Computed values

compound	symmetry	functional	remark	B/G	longitudinal acoustic velocity [km s⁻¹]	shear-wave speed cs [km s⁻¹]	average elastic wave velocity vm [km s⁻¹]	Debye temperature θD [K]	minimum phonon thermal conductivity [W m-1 K-1]
Sc6Ru5Cu	Immm	r2SCAN	metallic, and in good metals electrons carry most of the heat	2.39	5.56	2.88	3.23	378	0.98
CaGe(BO3)2	C2/c, #15	r2SCAN	-	2.06	7.75	4.21	4.70	646	1.9